Calculated properties

Q: What does binary-encounter-Bethe (BEB) theory on G0W0 levels//ωB97X-D3(BJ) give for gaseous ZrOBr2 (name: dibromooxozirconium) (remark: not checked against measurements)?
A: The electron-impact ionization rate constant (Maxwellian EEDF, T$_e$ = 2 eV) is 3.8e-16 m³/s, the electron-impact ionization rate constant (Maxwellian EEDF, T$_e$ = 3 eV) is 3.4e-15 m³/s, the electron-impact ionization rate constant (Maxwellian EEDF, T$_e$ = 5 eV) is 2.2e-14 m³/s and the electron-impact ionization rate constant (Maxwellian EEDF, T$_e$ = 10 eV) is 1.1e-13 m³/s.

Q: What does binary-encounter-Bethe (BEB) theory on Hartree-Fock orbitals with an ωB97M-V threshold give for gaseous BMe3(NHMe2) (name: (dimethylamine)trimethylboron) (remark: not checked against measurements)?
A: The electron-impact ionization rate constant (Maxwellian EEDF, T$_e$ = 2 eV) is 4.6e-16 m³/s, the electron-impact ionization rate constant (Maxwellian EEDF, T$_e$ = 3 eV) is 3.7e-15 m³/s, the electron-impact ionization rate constant (Maxwellian EEDF, T$_e$ = 5 eV) is 2.4e-14 m³/s and the electron-impact ionization rate constant (Maxwellian EEDF, T$_e$ = 10 eV) is 1.3e-13 m³/s.

Q: What does binary-encounter-Bethe (BEB) theory on G0W0 levels//ωB97X-D3(BJ) give for gaseous AlOCl (name: chlorooxoaluminium) (remark: not checked against measurements)?
A: The electron-impact ionization rate constant (Maxwellian EEDF, T$_e$ = 2 eV) is 1.9e-16 m³/s, the electron-impact ionization rate constant (Maxwellian EEDF, T$_e$ = 3 eV) is 1.7e-15 m³/s, the electron-impact ionization rate constant (Maxwellian EEDF, T$_e$ = 5 eV) is 1.1e-14 m³/s and the electron-impact ionization rate constant (Maxwellian EEDF, T$_e$ = 10 eV) is 5.7e-14 m³/s.

Task: estimate the binary-encounter-Bethe (BEB) theory on G0W0 levels//ωB97X-D3(BJ) result for gaseous GaFCl (name: chlorofluorogallium) (remark: not checked against measurements).
Answer: electron-impact ionization rate constant (Maxwellian EEDF, T$_e$ = 2 eV) 1.3e-16 m³/s, electron-impact ionization rate constant (Maxwellian EEDF, T$_e$ = 3 eV) 1.2e-15 m³/s, electron-impact ionization rate constant (Maxwellian EEDF, T$_e$ = 5 eV) 8.7e-15 m³/s and electron-impact ionization rate constant (Maxwellian EEDF, T$_e$ = 10 eV) 4.7e-14 m³/s

Q: What does binary-encounter-Bethe (BEB) theory on G0W0 levels//ωB97X-D3(BJ) give for gaseous S(OH)(OEt) (name: ethoxo(hydroxo)sulfur) (remark: not checked against measurements)?
A: The electron-impact ionization rate constant (Maxwellian EEDF, T$_e$ = 2 eV) is 3.3e-16 m³/s, the electron-impact ionization rate constant (Maxwellian EEDF, T$_e$ = 3 eV) is 2.5e-15 m³/s, the electron-impact ionization rate constant (Maxwellian EEDF, T$_e$ = 5 eV) is 1.6e-14 m³/s and the electron-impact ionization rate constant (Maxwellian EEDF, T$_e$ = 10 eV) is 8.5e-14 m³/s.

Task: estimate the binary-encounter-Bethe (BEB) theory on Hartree-Fock orbitals with an ωB97M-V threshold result for gaseous AsN (name: arsenic mononitride) (remark: not checked against measurements).
Answer: electron-impact ionization rate constant (Maxwellian EEDF, T$_e$ = 2 eV) 1.6e-16 m³/s, electron-impact ionization rate constant (Maxwellian EEDF, T$_e$ = 3 eV) 1.4e-15 m³/s and electron-impact ionization rate constant (Maxwellian EEDF, T$_e$ = 5 eV) 8.9e-15 m³/s

Q: What does binary-encounter-Bethe (BEB) theory on G0W0 levels//ωB97X-D3(BJ) give for gaseous InCl(OEt) (name: chloro(ethoxo)indium) (remark: not checked against measurements)?
A: The electron-impact ionization rate constant (Maxwellian EEDF, T$_e$ = 2 eV) is 4.2e-16 m³/s, the electron-impact ionization rate constant (Maxwellian EEDF, T$_e$ = 3 eV) is 3.4e-15 m³/s, the electron-impact ionization rate constant (Maxwellian EEDF, T$_e$ = 5 eV) is 2.1e-14 m³/s and the electron-impact ionization rate constant (Maxwellian EEDF, T$_e$ = 10 eV) is 1.1e-13 m³/s.

Task: estimate the binary-encounter-Bethe (BEB) theory on G0W0 levels//ωB97X-D3(BJ) result for gaseous CoCp(C2H4)2 (name: (cyclopentadienyl)bis(ethylene)cobalt) (remark: not checked against measurements).
Answer: electron-impact ionization rate constant (Maxwellian EEDF, T$_e$ = 2 eV) 1.4e-15 m³/s, electron-impact ionization rate constant (Maxwellian EEDF, T$_e$ = 3 eV) 8.3e-15 m³/s, electron-impact ionization rate constant (Maxwellian EEDF, T$_e$ = 5 eV) 4.4e-14 m³/s and electron-impact ionization rate constant (Maxwellian EEDF, T$_e$ = 10 eV) 2.1e-13 m³/s

Q: What does binary-encounter-Bethe (BEB) theory on G0W0 levels//ωB97X-D3(BJ) give for gaseous ZnCl(dmp) (name: chloro(3-dimethylaminopropyl)zinc) (remark: not checked against measurements)?
A: The electron-impact ionization rate constant (Maxwellian EEDF, T$_e$ = 2 eV) is 5.6e-16 m³/s, the electron-impact ionization rate constant (Maxwellian EEDF, T$_e$ = 3 eV) is 4.5e-15 m³/s, the electron-impact ionization rate constant (Maxwellian EEDF, T$_e$ = 5 eV) is 2.9e-14 m³/s and the electron-impact ionization rate constant (Maxwellian EEDF, T$_e$ = 10 eV) is 1.5e-13 m³/s.

Task: estimate the binary-encounter-Bethe (BEB) theory on Hartree-Fock orbitals with an ωB97M-V threshold result for gaseous ScCl2(NMe2) (name: dichloro(dimethylamido)scandium) (remark: not checked against measurements).
Answer: electron-impact ionization rate constant (Maxwellian EEDF, T$_e$ = 2 eV) 3.9e-16 m³/s, electron-impact ionization rate constant (Maxwellian EEDF, T$_e$ = 3 eV) 3.3e-15 m³/s, electron-impact ionization rate constant (Maxwellian EEDF, T$_e$ = 5 eV) 2.2e-14 m³/s and electron-impact ionization rate constant (Maxwellian EEDF, T$_e$ = 10 eV) 1.2e-13 m³/s

Task: estimate the binary-encounter-Bethe (BEB) theory on G0W0 levels//ωB97X-D3(BJ) result for gaseous Ni(OH)(dmamp) (name: (1-dimethylamino-2-methyl-2-propoxo)(hydroxo)nickel) (remark: not checked against measurements).
Answer: electron-impact ionization rate constant (Maxwellian EEDF, T$_e$ = 2 eV) 5.5e-16 m³/s, electron-impact ionization rate constant (Maxwellian EEDF, T$_e$ = 3 eV) 4.5e-15 m³/s, electron-impact ionization rate constant (Maxwellian EEDF, T$_e$ = 5 eV) 3e-14 m³/s and electron-impact ionization rate constant (Maxwellian EEDF, T$_e$ = 10 eV) 1.6e-13 m³/s

Q: What does binary-encounter-Bethe (BEB) theory on G0W0 levels//ωB97X-D3(BJ) give for gaseous Zn(NEtMe) (name: (ethylmethylamido)zinc) (remark: not checked against measurements)?
A: The electron-impact ionization rate constant (Maxwellian EEDF, T$_e$ = 2 eV) is 8.3e-16 m³/s, the electron-impact ionization rate constant (Maxwellian EEDF, T$_e$ = 3 eV) is 4.7e-15 m³/s, the electron-impact ionization rate constant (Maxwellian EEDF, T$_e$ = 5 eV) is 2.4e-14 m³/s and the electron-impact ionization rate constant (Maxwellian EEDF, T$_e$ = 10 eV) is 1.1e-13 m³/s.

Q: What does binary-encounter-Bethe (BEB) theory on Hartree-Fock orbitals with an ωB97M-V threshold give for gaseous CrO2(NEtMe)2 (name: bis(ethylmethylamido)dioxochromium) (remark: not checked against measurements; its ionization threshold is unsure)?
A: The electron-impact ionization rate constant (Maxwellian EEDF, T$_e$ = 2 eV) is 5.8e-16 m³/s, the electron-impact ionization rate constant (Maxwellian EEDF, T$_e$ = 3 eV) is 4e-15 m³/s, the electron-impact ionization rate constant (Maxwellian EEDF, T$_e$ = 5 eV) is 2.6e-14 m³/s and the electron-impact ionization rate constant (Maxwellian EEDF, T$_e$ = 10 eV) is 1.5e-13 m³/s.

Task: estimate the binary-encounter-Bethe (BEB) theory on G0W0 levels//ωB97X-D3(BJ) result for gaseous AlMe2(NCO) (name: (isocyanato)dimethylaluminium) (remark: not checked against measurements).
Answer: electron-impact ionization rate constant (Maxwellian EEDF, T$_e$ = 2 eV) 2.3e-16 m³/s, electron-impact ionization rate constant (Maxwellian EEDF, T$_e$ = 3 eV) 2.2e-15 m³/s, electron-impact ionization rate constant (Maxwellian EEDF, T$_e$ = 5 eV) 1.6e-14 m³/s and electron-impact ionization rate constant (Maxwellian EEDF, T$_e$ = 10 eV) 9.1e-14 m³/s

Task: estimate the binary-encounter-Bethe (BEB) theory on Hartree-Fock orbitals with an ωB97M-V threshold result for gaseous Mn(CF3)(CO)5 (name: pentacarbonyl(trifluoromethyl)manganese) (remark: not checked against measurements; its ionization threshold is unsure).
Answer: electron-impact ionization rate constant (Maxwellian EEDF, T$_e$ = 2 eV) 2e-16 m³/s, electron-impact ionization rate constant (Maxwellian EEDF, T$_e$ = 3 eV) 1.6e-15 m³/s, electron-impact ionization rate constant (Maxwellian EEDF, T$_e$ = 5 eV) 1.2e-14 m³/s and electron-impact ionization rate constant (Maxwellian EEDF, T$_e$ = 10 eV) 8.5e-14 m³/s

Task: estimate the binary-encounter-Bethe (BEB) theory on G0W0 levels//ωB97X-D3(BJ) result for gaseous SnMe3Br (name: bromotrimethyltin) (remark: not checked against measurements).
Answer: electron-impact ionization rate constant (Maxwellian EEDF, T$_e$ = 2 eV) 5.5e-16 m³/s, electron-impact ionization rate constant (Maxwellian EEDF, T$_e$ = 3 eV) 4.5e-15 m³/s, electron-impact ionization rate constant (Maxwellian EEDF, T$_e$ = 5 eV) 2.8e-14 m³/s and electron-impact ionization rate constant (Maxwellian EEDF, T$_e$ = 10 eV) 1.4e-13 m³/s